r2SCAN+rVV10 with the gap of HSE06, with independent particles predicts that In2Te3Se2 [C2/m] has a highest principal refractive index at 1550 nm of 4.00. r2SCAN+rVV10 with the gap of HSE06, with independent particles gives Hg3Re8Se16 [P-1] a highest principal refractive index at 1550 nm of 3.86. r2SCAN with the gap of HSE06, with independent particles predicts that monoclinic AgZnSiTe3 [#14] has a highest principal refractive index at 1550 nm of 2.97. r2SCAN with the gap of HSE06, with independent particles gives orthorhombic GeB3 [#74] a highest principal refractive index at 1550 nm of 3.38. r2SCAN with the gap of HSE06, with independent particles predicts that monoclinic LiAgSb2Se4 [#11] has a highest principal refractive index at 1550 nm of 3.45. r2SCAN with the gap of HSE06, with independent particles predicts that Ag2Ge2Sb2Se5S [P21] has a highest principal refractive index at 1550 nm of 3.67. r2SCAN+rVV10 with the gap of HSE06, with independent particles gives rhombohedral Hg3Mo8Se16 [#160] a highest principal refractive index at 1550 nm of 3.87. r2SCAN with the gap of HSE06, with independent particles gives tetragonal Ag2ZnSiTe4 [#82] a highest principal refractive index at 1550 nm of 3.00. r2SCAN with the gap of HSE06, with independent particles gives tetragonal RuB4 [#137] a highest principal refractive index at 1550 nm of 3.64. r2SCAN+rVV10 with the gap of HSE06, with independent particles gives monoclinic Ga3W2Mo2Se11 [#5] (gap: HSE06, wavelength: 1550, height: 310) a highest principal refractive index at 1550 nm of 3.39. r2SCAN with the gap of HSE06, with independent particles gives SiB3 [Imma] a highest principal refractive index at 1550 nm of 3.36. r2SCAN with the gap of HSE06, with independent particles predicts that rhombohedral TaNS [#166] has a highest principal refractive index at 1550 nm of 3.24. r2SCAN+rVV10 with the gap of HSE06, with independent particles gives monoclinic Zn6GaAlSb4Te5 [#4] (gap: HSE06, wavelength: 1550, height: 310) a highest principal refractive index at 1550 nm of 3.16. r2SCAN with the gap of HSE06, with independent particles predicts that rhombohedral Li2HfTaIrPtGa2 [#160] has a highest principal refractive index at 1550 nm of 4.00. r2SCAN with the gap of HSE06, with independent particles predicts that tetragonal CuGaSi2P4 [#82] has a highest principal refractive index at 1550 nm of 3.29. r2SCAN with the gap of HSE06, with independent particles gives monoclinic AgAuSb2Te4 [#15] a highest principal refractive index at 1550 nm of 4.14. r2SCAN+rVV10 with the gap of HSE06, with independent particles predicts that tetragonal Cu2WSe4 [#121] has a highest principal refractive index at 1550 nm of 2.96.